Simulation summary

| compound | symmetry | system | theory | mean κ_lat (T = 300 K) [W/mK] | in-plane (⊥ c) lattice thermal conductivity at 300 K [W/mK] | κ_ph ∥ c at 300 K [W/mK] | average lattice thermal conductivity of the isotopically pure crystal at 300 K [W/mK] |
|---|---|---|---|---|---|---|---|
| AlScCO | P6_3mc | under uniaxial strain of -1.6% in the [1-100] direction | PET-MAD-S 1.6 (machine-learned potential) | 27.17 | 28.94 | 23.64 | 27.20 |